Simulation summary

Formula  Space group  Functional  Result
K2WF7  C2/c  HSE06  calculated bandgap 1.96 eV
orthorhombic Er2Ni2Ga intermetallic  Immm  r²SCAN  C11 178 GPa; C12 77.0 GPa; C13 83.1 GPa; C22 174 GPa; C23 64.6 GPa; C33 149 GPa